First-principles data

formula	space group	case	functional	remark	result
IGZO	R3m	vacancy on the O sublattice, ordered structure, O site coordinated by 1 Zn and 3 In, +2 charge state, electron-phonon scattering neglected, directionally averaged	PBEsol (partly with r2SCAN force constants) + T-matrix and Boltzmann transport	the same calculation in r2SCAN missed its lab check on dopants that give free carriers; the defect's scattering is probably a little low; the real, disordered material conducts heat much less well; a lower structure may have been missed; this charge state may not be the stable one	κ_lat(300 K) at a defect concentration of 1×10¹⁷ cm⁻³ 23.2 W/(m·K); κ_lat(300 K) at a defect concentration of 1×10¹⁸ cm⁻³ 23.2 W/(m·K); phononic thermal conductivity at 300 K with 1 × 10¹⁹ defects per cubic centimetre 22.5 W/(m·K); κph (T = 300 K, N_def = 1 × 10²⁰ cm⁻³) 18.9 W/(m·K); phononic thermal conductivity at 300 K with 1 × 10²¹ defects per cubic centimetre 10.9 W/(m·K)
beta-trisilicon tetranitride	-	Zn replacing Si, direction-averaged, q = -2, n_def = 1e20 cm⁻³, carrier-phonon scattering not included	HSE06 (partly with r2SCAN force constants) + T-matrix and Boltzmann transport	the same calculation in r2SCAN missed its lab check on dopants that give free carriers; the defect's scattering is probably a little low; may not be converged in the phonon mesh; this method makes the pure crystal's conductivity far too high	LTC at 300 K with a 20 nm boundary MFP 16.6 W/(m·K); LTC at 300 K with a 100 nm boundary MFP 29.1 W/(m·K); LTC at 300 K with a 1000 nm boundary MFP 47.4 W/(m·K)
4H-carborundum	-	In replacing C, 4H phase, 1×10²⁰ cm⁻³ defects on C h sites, charge state -1, without free-carrier scattering, orientationally averaged	HSE06 (partly with r2SCAN force constants) + T-matrix and Boltzmann transport	the same calculation in r2SCAN missed its lab check on dopants that give free carriers; from a small supercell, whose images affect the defect strongly	phonon thermal conductivity at 300 K with the defect's mass mismatch but unchanged force constants 167 W/(m·K)
monoclinic hafnium(IV) oxide	-	Mg replacing Hf, direction-averaged, q = -2, n_def = 1e20 cm⁻³, carrier-phonon scattering not included	PBEsol (partly with r2SCAN force constants) + T-matrix and Boltzmann transport	the same calculation in r2SCAN missed its lab check on dopants that give free carriers; the host's anharmonic force constants fit less well than usual	phonon thermal conductivity at 300 K with the defect's mass mismatch but unchanged force constants 12.3 W/(m·K)
alpha-aluminum(III) oxide	-	F replacing O, q = -1, F relaxed off-site to a vacancy–interstitial-like geometry, no electron–phonon scattering, defect density 1e20 cm⁻³, isotropic average	HSE06 (partly with r2SCAN force constants) + T-matrix and Boltzmann transport	the same calculation in r2SCAN missed its lab check on dopants that give free carriers	phonon thermal conductivity at 300 K with the defect's mass mismatch but unchanged force constants 37.3 W/(m·K)
w-aluminium nitride	-	interstitial As atom, q = -1, w/o free-carrier scattering, directional avg.	HSE06 (partly with r2SCAN force constants) + T-matrix and Boltzmann transport	the same calculation in r2SCAN missed its lab check on dopants that give free carriers; the defect's scattering is probably a little low; rough, as a distortion around the defect is nearly unstable	κ_lat(300 K) at a defect concentration of 1×10¹⁷ cm⁻³ 335 W/(m·K); κ_lat(300 K) at a defect concentration of 1×10¹⁸ cm⁻³ 306 W/(m·K); phononic thermal conductivity at 300 K with 1 × 10¹⁹ defects per cubic centimetre 205 W/(m·K); κph (T = 300 K, N_def = 1 × 10²⁰ cm⁻³) 71.9 W/(m·K)
carbon	Fd-3m	substitutional Pt atom, 1 × 10^20 defects per cm^3, each with charge -1 and 3 unpaired electrons, no phonon scattering by free carriers	r2SCAN + T-matrix and Boltzmann transport	this method missed its lab check on dopants that give free carriers; leaves out scattering by the defect's spin or reorientation	LTC at 300 K with a 20 nm boundary MFP 61.9 W/(m·K); LTC at 300 K with a 100 nm boundary MFP 167 W/(m·K); LTC at 300 K with a 1000 nm boundary MFP 312 W/(m·K)
tetragonal germanium(IV) oxide	-	Ga replacing Ge, 1E20 defects/cc, defect charge -1, free-carrier scattering off	HSE06 (partly with r2SCAN force constants) + T-matrix and Boltzmann transport	the same calculation in r2SCAN missed its lab check on dopants that give free carriers; the defect's scattering is probably a little low	in-plane (⊥ c) lattice thermal conductivity at 300 K 41.7 W/(m·K); lattice thermal conductivity along the c axis at 300 K 67.7 W/(m·K)
BN	F-43m	P on N's site, neutral, 1e20 defects/cm³	PBEsol (partly with r2SCAN force constants) + T-matrix and Boltzmann transport	the same calculation in r2SCAN missed its lab check	LTC at 300 K with a 20 nm boundary MFP 59.1 W/(m·K); LTC at 300 K with a 100 nm boundary MFP 154 W/(m·K); LTC at 300 K with a 1000 nm boundary MFP 323 W/(m·K)
ZB gallium monoarsenide	-	P replacing As, neutral charge state	PBEsol (partly with r2SCAN force constants) + T-matrix and Boltzmann transport	the same calculation in r2SCAN missed its lab check	κ_lat(300 K) at a defect concentration of 1×10¹⁷ cm⁻³ 35.9 W/(m·K); κ_lat(300 K) at a defect concentration of 1×10¹⁸ cm⁻³ 35.9 W/(m·K); phononic thermal conductivity at 300 K with 1 × 10¹⁹ defects per cubic centimetre 35.5 W/(m·K); κph (T = 300 K, N_def = 1 × 10²⁰ cm⁻³) 32.2 W/(m·K); phononic thermal conductivity at 300 K with 1 × 10²¹ defects per cubic centimetre 20.7 W/(m·K)
bixbyite diindium trioxide	Ia-3	Mo replacing In, indium site of C2 point symmetry, charge q = +3, scattering from mobile carriers omitted, [defect] = 1 × 10²⁶ m⁻³	PBEsol (partly with r2SCAN force constants) + T-matrix and Boltzmann transport	the same calculation in r2SCAN missed its lab check on dopants that give free carriers	phonon thermal conductivity at 300 K with the defect's mass mismatch but unchanged force constants 12.8 W/(m·K)
wurtzite GaN	P63mc	Li on Ga's site, charge -2, no free-carrier scattering, averaged over directions	HSE06 (partly with r2SCAN force constants) + T-matrix and Boltzmann transport	the same calculation in r2SCAN missed its lab check on dopants that give free carriers; the defect's scattering is probably a little low	κ_lat(300 K) at a defect concentration of 1×10¹⁷ cm⁻³ 238 W/(m·K); κ_lat(300 K) at a defect concentration of 1×10¹⁸ cm⁻³ 236 W/(m·K); phononic thermal conductivity at 300 K with 1 × 10¹⁹ defects per cubic centimetre 214 W/(m·K); κph (T = 300 K, N_def = 1 × 10²⁰ cm⁻³) 135 W/(m·K); phononic thermal conductivity at 300 K with 1 × 10²¹ defects per cubic centimetre 51.2 W/(m·K)
c-boron monophosphide	-	Ge replacing P, 1E20 defects/cc, defect charge -1, free-carrier scattering off	r2SCAN + T-matrix and Boltzmann transport	this method missed its lab check on dopants that give free carriers	phonon thermal conductivity at 300 K with the defect's mass mismatch but unchanged force constants 211 W/(m·K); lattice thermal conductivity at 300 K with defect scattering from force-constant changes only 419 W/(m·K)
zinc blende aluminium antimonide	-	vacancy on the Al sublattice, 1E20 defects/cc, defect charge -3, free-carrier scattering off	HSE06 (partly with r2SCAN force constants) + T-matrix and Boltzmann transport	the same calculation in r2SCAN missed its lab check on dopants that give free carriers; the defect's scattering is probably a little low; the change in the bonds probably reaches beyond the atoms calculated; from a small supercell, whose images affect the defect strongly; a lower structure may have been missed; this charge state may not be the stable one	LTC at 300 K with a 20 nm boundary MFP 3.86 W/(m·K); LTC at 300 K with a 100 nm boundary MFP 6.87 W/(m·K); LTC at 300 K with a 1000 nm boundary MFP 11.3 W/(m·K)
zinc blende indium monophosphide	-	Sb replacing P, with 1 × 10²⁰ cm⁻³ of charge-neutral defects	r2SCAN + T-matrix and Boltzmann transport	this method missed its lab check	phonon thermal conductivity at 300 K with the defect's mass mismatch but unchanged force constants 33.4 W/(m·K); lattice thermal conductivity at 300 K with defect scattering from force-constant changes only 44.7 W/(m·K)
wurtzite zinc monoxide	-	Se replacing O, uncharged defects at 1E20/cm3, mean over crystal directions	PBEsol (partly with r2SCAN force constants) + T-matrix and Boltzmann transport	the same calculation in r2SCAN missed its lab check	phonon thermal conductivity at 300 K with the defect's mass mismatch but unchanged force constants 40.1 W/(m·K); lattice thermal conductivity at 300 K with defect scattering from force-constant changes only 35.4 W/(m·K)
c-boron monoarsenide	-	O replacing As, charge state -1, 2 unpaired electrons, off-center O, free-carrier scattering neglected, defect concentration 1 × 10²⁰ cm⁻³	PBEsol (partly with r2SCAN force constants) + T-matrix and Boltzmann transport	the same calculation in r2SCAN missed its lab check on dopants that give free carriers; leaves out scattering by the defect's spin or reorientation; from a small supercell, whose images affect the defect strongly	phonon thermal conductivity at 300 K with the defect's mass mismatch but unchanged force constants 228 W/(m·K); lattice thermal conductivity at 300 K with defect scattering from force-constant changes only 107 W/(m·K)
zinc blende Ge0.5Si0.5	-	Ru replacing Ge, ordered structure, neutral charge state	HSE06 (partly with r2SCAN force constants) + T-matrix and Boltzmann transport	the same calculation in r2SCAN missed its lab check; from a small supercell, whose images affect the defect strongly; the real, disordered material conducts heat much less well	κ_lat(300 K) at a defect concentration of 1×10¹⁷ cm⁻³ 133 W/(m·K); κ_lat(300 K) at a defect concentration of 1×10¹⁸ cm⁻³ 131 W/(m·K); phononic thermal conductivity at 300 K with 1 × 10¹⁹ defects per cubic centimetre 121 W/(m·K); κph (T = 300 K, N_def = 1 × 10²⁰ cm⁻³) 82.1 W/(m·K); phononic thermal conductivity at 300 K with 1 × 10²¹ defects per cubic centimetre 35.8 W/(m·K)
zinc blende aluminum monophosphide	F-43m	Ti replacing Al, 1E20 defects/cc, defect charge +1, free-carrier scattering off	HSE06 (partly with r2SCAN force constants) + T-matrix and Boltzmann transport	the same calculation in r2SCAN missed its lab check on dopants that give free carriers; the defect's scattering is probably a little low	lattice thermal conductivity at 300 K with defect scattering from force-constant changes only 68.0 W/(m·K)
zinc blende ZnSe	-	Mg replacing Zn, neutral charge state	r2SCAN + T-matrix and Boltzmann transport	this method missed its lab check	κ_lat(300 K) at a defect concentration of 1×10¹⁷ cm⁻³ 18.2 W/(m·K); κ_lat(300 K) at a defect concentration of 1×10¹⁸ cm⁻³ 18.2 W/(m·K); phononic thermal conductivity at 300 K with 1 × 10¹⁹ defects per cubic centimetre 18.0 W/(m·K); κph (T = 300 K, N_def = 1 × 10²⁰ cm⁻³) 16.6 W/(m·K); phononic thermal conductivity at 300 K with 1 × 10²¹ defects per cubic centimetre 11.4 W/(m·K)
zinc blende aluminium arsenide	-	interstitial O atom, 1E20 defects/cc, defect charge -2, free-carrier scattering off	r2SCAN + T-matrix and Boltzmann transport	this method missed its lab check on dopants that give free carriers; the defect's scattering is probably a little low	LTC at 300 K with a 20 nm boundary MFP 5.90 W/(m·K); LTC at 300 K with a 100 nm boundary MFP 11.5 W/(m·K); LTC at 300 K with a 1000 nm boundary MFP 21.4 W/(m·K)
periclase (magnesium monoxide)	-	C replacing O, 1E20 defects/cc, defect charge -2, free-carrier scattering off	PBEsol (partly with r2SCAN force constants) + T-matrix and Boltzmann transport	the same calculation in r2SCAN missed its lab check on dopants that give free carriers; the defect's scattering is probably a little low	LTC at 300 K with a 20 nm boundary MFP 16.8 W/(m·K); LTC at 300 K with a 100 nm boundary MFP 27.1 W/(m·K); LTC at 300 K with a 1000 nm boundary MFP 36.9 W/(m·K)
β-Ga2O3	C2/m	H on O's site, threefold (two tetrahedral Ga neighbors) O site, charge +1, no free-carrier scattering, 1e20 defects/cm³, axes b < c < a	r2SCAN + T-matrix and Boltzmann transport	this method missed its lab check on dopants that give free carriers; the defect's scattering is probably a little low	κph (∥ a, 300 K) 13.0 W/(m·K); lattice thermal conductivity along the b axis at 300 K 20.8 W/(m·K); lattice thermal conductivity perpendicular to the ab plane at 300 K 17.0 W/(m·K)
rutile tin(IV) oxide	-	Y replacing Sn, direction-averaged, q = -1, n_def = 1e20 cm⁻³, carrier-phonon scattering not included	HSE06 (partly with r2SCAN force constants) + T-matrix and Boltzmann transport	the same calculation in r2SCAN missed its lab check on dopants that give free carriers	phonon thermal conductivity at 300 K with the defect's mass mismatch but unchanged force constants 46.4 W/(m·K)